First-principles data

compound & space group & theory & result & measured \\
\hline
Rb2LiCoF6 & Fm-3m, No. 225 & r2SCAN+U & saturation magnetization 0.00 T; E(lowest non-FM order) − E(FM) -1 meV per magnetic atom & - \\
FeN & F-43m & r2SCAN & saturation magnetization 0.00 T; E(lowest non-FM order) − E(FM) -261 meV per magnetic atom & - \\
Fe3O4 & Imma & r2SCAN+U & saturation magnetization 0.62 T & Fe3O4 (magnetite, Fd-3m): saturation magnetisation = 0.609 T (293 K) \\
YCoSn & Pnma, No. 62 & r2SCAN & saturation magnetization 0.00 T; absolute spin polarisation at the Fermi level 0.0 %; E(lowest non-FM order) − E(FM) -55 meV per magnetic atom & - \\